Computed values

Crystal & Case & Method & Remark & log10 of the rate constant (s⁻¹) for reaction from the adsorbed state at 800 °C & log10 of the rate constant (s⁻¹) for reaction from the adsorbed state at 1000 °C \\
\hline
H/Si(110) & reaction GaCH3(g) + H* → GaH(CH3)* (insertion in a surface bond) at a surface Si atom, periodic cell with a 1.25 nm² cross section & transition-state theory on HSE06-D3(BJ)//r2SCAN+rVV10 with a CCSD(T) cluster correction & not checked against measurements & 8.3 & 8.9 \\